Compound; Symmetry; Functional; Random-phase-approximation (RPA) formation energy [eV per atom]
DyAl2Si; #63; the RPA on formation and cohesion (on r2SCAN's orbitals); -0.40